First-principles data

A (110)-oriented surface of Heusler LuCu2In (9.1 Å film) was studied in PBE+D3(BJ), where its work function Φ equals 3.77 eV.
As measured, Sb (R-3m) has a work function of 4.55 eV (polycrystal, preferred literature value). A (11-20)-oriented surface of rhombohedral Sb in No. 166 (4.4 Å film) was studied in r2SCAN meta-GGA (remark: doubtful: the k-mesh, or the interpolation on it, may be too coarse), where its work function Φ equals 4.47 eV.
A (001)-oriented surface of CoAl in No. 12 (7.8 Å film) was studied in DFT (PBEsol), where its work function Φ equals 4.40 eV.
The (010) surface of Cu3Al in P21/m (6.7 Å film) was studied in DFT (PBEsol), where its work function Φ equals 4.34 eV.
A (100) film of Te (about 11 Å thick, with S for the outermost Te) was studied in r²SCAN+D3(BJ)+SOC (remark: doubtful), where its work function Φ equals 5.79 eV.
Within r2SCAN meta-GGA, a (100)-oriented surface of K2PbPCl in No. 65 (6.5 Å film) is found to have a work function Φ of 2.46 eV.
Within DFT (PBE), a (11-20)-oriented surface of Ti2CN in No. 166 (7.6 Å film) is found to have a work function Φ of 3.64 eV.
Within DFT (PBEsol), the (10-10) surface of TaSiC2 in P63mc (8.3 Å film) is found to have a work function Φ of 4.95 eV.
Within DFT (PBEsol), a (10-10) film of RhBi (about 7 Å thick, with Sn for the outermost Bi) is found to have a work function Φ of 4.31 eV.
Within r²SCAN+rVV10, a 2D slab of orthorhombic AgF2 (2 layers) is found to have a work function Φ of 7.11 eV.
A (100)-oriented surface of Ga2AlNAs2 in No. 119 (7.6 Å film) was studied in DFT (PBE), where its work function Φ equals 4.74 eV.
The (010) surface of IrPt in Pmmn (7.7 Å film) was studied in DFT (PBEsol), where its work function Φ equals 5.66 eV.
The (100) surface of SrGa4 in I4/mmm (6.6 Å film) was studied in DFT (PBE), where its work function Φ equals 3.87 eV.
Within DFT (PBEsol), a (110)-oriented surface of Ti2PdZn in No. 123 (4.5 Å film) is found to have a work function Φ of 4.57 eV.
A (010)-oriented surface of MoP2 in No. 36 (16.8 Å film) was studied in r2SCAN meta-GGA, where its work function Φ equals 4.90 eV.
The (001) surface of W3Ge2Si4 in C2/m (13.5 Å film) was studied in rSCAN, where its work function Φ equals 4.14 eV.
The (110) surface of Hf2TaNbC4 in P4/mmm (6.8 Å film) was studied in DFT (PBE), where its work function Φ equals 3.31 eV.
Within DFT-LDA, a (001)-oriented surface of cuprostibite (Cu2Sb) (12.3 Å film) is found to have a work function Φ of 4.83 eV.
A neutral Cl monovacancy (V_Cl) (next to 3 Y) in a sheet of YZrCl2 (36-atom cell) was studied in r2SCAN meta-GGA (remark: doubtful), where its work function Φ equals 4.70 eV.
Within revPBE, a (10-10)-oriented surface of Ta2VC3 in No. 164 (5.4 Å film) is found to have a work function Φ of 3.82 eV.
A (100)-oriented surface of TiTaGe2Si2 in No. 5 (10.6 Å film) was studied in r2SCAN meta-GGA, where its work function Φ equals 4.33 eV.
Within r2SCAN meta-GGA, a (110)-oriented surface of CsCl-type LiHg in No. 221 (9.2 Å film) is found to have a work function Φ of 3.52 eV.
When NiSi (Pnma) is measured, the work function is 4.82 eV. Within r2SCAN meta-GGA, a (010)-oriented surface of NiSi in No. 59 (8.2 Å film) is found to have a work function Φ of 4.92 eV.
Within PBE+D3(BJ), a 2D slab of TiSnSe4 in No. 12 (2 layers) is found to have a work function Φ of 5.70 eV.